tetragonal dititanium nitride (Ti2N) in P42/mnm, #136, Sb_i by DFT-r2SCAN → magnetic moment of Sb 0 μB, relaxation volume 21.7 Å³, shortest Sb-Ti distance 2.38 Å, shortest Sb-N distance 2.81 Å